monoclinic F₅Se₂Si (space group C2/m) by r²SCAN+rVV10 -> mean net atomic charge of Si from Bader analysis 3.42 e, mean net atomic charge of Se from Bader analysis 0.44 e, mean net atomic charge of F from Bader analysis -0.86 e